With DD-RSH-CAM, we obtain for SrCa2S3 (P-3m1) a calculated electronic band gap of 4.02 eV.